First-principles data

AlMe2(OiPr) adsorbed on bare Cu(100), adsorbed without dissociation, 0.99/nm² by r2SCAN+rVV10 => closest bonding distance of adsorbate Al to surface Cu 2.50 angstrom, closest bonding distance of adsorbate C to surface Cu 2.38 angstrom, closest bonding distance of adsorbate O to surface Cu 2.12 angstrom, largest-magnitude change in Al-O bond length on adsorption (signed) 0.123 angstrom, largest-magnitude change in Al-C bond length on adsorption (signed) 0.072 angstrom, largest-magnitude change in C-O bond length on adsorption (signed) 0.034 angstrom